Calculated properties

Bi1 La1 Mg2 O6 (space group #146) (R3 order with 25% unlike pairs) was studied in GGA-PBEsol, where its E_rel (reference: R3 ordering, 100% unlike pairs) equals 37.53 meV per atom.
Within r²SCAN, NaBi2TaO6 (space group R3) (R3 order with 46% unlike pairs) is found to have an E_rel (reference: R3 ordering, 100% unlike pairs) of 41.61 meV per atom.
Within GGA-PBEsol, ordered NaMg₀.₅Hg₀.₅F₃ (space group #146) (R3 order with 50% unlike pairs) is found to have an E_rel (reference: R3 ordering, 100% unlike pairs) of 3.453 meV per atom.
Within SG4, NaLiTa2O6 (space group R3) (R3 order with 23% unlike pairs) is found to have an E_rel (reference: R3 ordering, 100% unlike pairs) of 198.0 meV per atom.
Within SevenNet-l3i5 (machine-learned potential), Bi2 K1 O6 Sc1 (space group #146) (R3 order with 25% unlike pairs) is found to have an E_rel (reference: R3 ordering, 100% unlike pairs) of -12.28 meV per atom.
KYIn2Cl6 (space group R3) (R3 order with 60% unlike pairs) was studied in WC (remark: doubtful: it includes the strain energy of another functional's geometry), where its E_rel (reference: R3 ordering, 100% unlike pairs) equals 2.390 meV per atom.
Within GGA-PBEsol, Lu2 Na1 Nb1 O6 (space group #146) (R3 order with 25% unlike pairs) is found to have an E_rel (reference: R3 ordering, 100% unlike pairs) of 13.69 meV per atom.
As1 Mg2 O6 Y1 (space group #146) (R3 order with 23% unlike pairs) was studied in MACE-MPA-0 (machine-learned potential), where its E_rel (reference: R3 ordering, 100% unlike pairs) equals 5.948 meV per atom.
Al2PbZrO6 (space group R3) (R3 order with 23% unlike pairs) was studied in r2SCAN+rVV10 (remark: doubtful: it includes the strain energy of another functional's geometry), where its E_rel (reference: R3 ordering, 100% unlike pairs) equals 80.02 meV per atom.
Fe1 Mg2 O6 Ru1 (space group #146) (R3 order with 77% unlike pairs) was studied in r²SCAN (remark: doubtful: the cells may be in different spin or electronic states, so their differences needn't come from the stated change), where its E_rel (reference: R3 ordering, 100% unlike pairs) equals -93.65 meV per atom.
Cl6 K2 Sc1 Tl1 (space group #146) (R3 order with 20% unlike pairs) was studied in HSE, where its E_rel (reference: R3 ordering, 100% unlike pairs) equals -1.326 meV per atom.